Within vdW-DF3-opt1, PtTe in R3̄m, rhombohedral (uniaxial strain ∥ [11̄00]: +2.4%, transverse dimensions constant) is found to have a density of electronic states g(E) within roughly 0.2 eV on either side of the Fermi level of 0.474 states/eV per atom and a Fermi-surface average of v_F of 7.737 10⁵ m/s.